Simulation summary

Ge1 Ni1 Si1 Zr2 [C2/m, monoclinic]; PBEsol; formation energy -0.96 eV/atom
C1 Na1 Np1 O5 [Pmn2₁, orthorhombic], neutral vacancy on the oxygen sublattice (VO) (site 4 of 4), relative to the pure elements, supercell of 32 atoms; HSE06 (remark: doubtful: it includes the strain energy of another functional's geometry); formation energy 4.80 eV
HfCoSi [I4/mmm], (100) surface, 5.5 Å film; mBEEF; work function 4.21 eV
Cu8As [I4/mmm]; MACE-MPA-0 (machine-learned potential); elastic constant C44 61.83 GPa; Poisson's ratio (Hill average) 0.366; longitudinal speed of sound in a polycrystal 4.472 km/s; transverse speed of sound in a polycrystal 2.058 km/s; elastic Debye temperature 297.7 K
Rh2O3 [Pbcn], (010) surface, 10.3 Å film; HSE12; computed smallest direct gap 1.550 eV; vs measured: bulk Rh2O3 (III, Pbca): band gap = 1.2 eV
Ag3 Co1 Cu2(100) [C2/m, monoclinic], thickness t = 8.2 Å; HSE06 (remark: doubtful: it includes the strain energy of another functional's geometry); surface energy 1.13 J/m2
Al1 C1 Nb1(110) [P4/nmm, tetragonal], thickness t = 6.6 Å; PBEsol; density of states within about 0.2 eV of the Fermi level 0.470 states/eV per atom
ordered ZrW₀.₅Mo₁.₅ [R3̄m, rhombohedral], substitutional titanium on the tungsten site (TiW), substituted fraction x = 1/4; mBEEF; density of states within about 0.4 eV of the Fermi level 0.663 states/eV per atom
Gd1 Pd1 Sb1, (101̄0)-cut slab, around 8 angstroms thick, outermost palladium swapped out for platinum; HSE06; work function 4.40 eV
Mn2 Nb1 S6 [C2/m, monoclinic], atomically thin sheet, 1-layer; HSE06+D3(BJ); largest spin moment on one atom 3.450 μB
Bi1 Na3 Sb2 Sr3(101̄0) [P6̄2m, hexagonal], thickness t = 21.3 Å; PBEsol; computed smallest direct gap 0.444 eV
Ga8 Mg2 Pd1 [P4/mmm, tetragonal], neutral vacancy on the gallium sublattice (VGa) (site 3 of 3), relative to the pure elements, supercell of 33 atoms; r2SCAN; formation energy 0.39 eV
Hf2 Rh3 Y1(110) [P4/mmm, tetragonal], thickness t = 9.1 Å; PBEsol; surface energy 1.57 J/m2
Zr4ZnN3 [P63/mmc], neutral Zr vacancy (6-fold site), 48-atom cell; r2SCAN; mean outward shift of the defect site's first shell of neighbours 0.110 Å; largest shift of a host atom 0.122 Å
Ge1 V1 Zr1(001) [I4/mmm, tetragonal], thickness t = 14.4 Å; PET-MAD-S 1.6 (machine-learned potential); surface energy 1.72 J/m2
NaNiSO4F [C2/c], neutral F vacancy, 32-atom cell; r2SCAN (remark: not the ground state); net spin moment of the cell 7 μB; largest spin moment on one atom 1.726 μB